Simulation summary

[hybrid DFT (HSE06)] Mg5Ta4O15 (P1): computed band gap = 5.46 eV